Calculated properties

| Crystal | Case | Functional | Remark | I_IR per cell (E ⊥ surface) [km/mol] |
|---|---|---|---|---|
| hydroxylated α-cristobalite SiO₂(101) (single silanols, 4.9 OH/nm²) | band of the Si-O stretch of O bonded to Si and Zr (one mode per cell) at the reacting site before the step Zr-O-H* + Hf(NMe2)4 → Zr-O-Hf(NMe2)3* + HNMe2 (earlier: ZrCl4 binds at O-H and loses Cl as HCl, then H2O replaces the grafted group's Cl with OH, releasing HCl (three times)), supercell cross-section 1.6 nm² | rev-vdW-DF2 | not checked against measurements | 330 |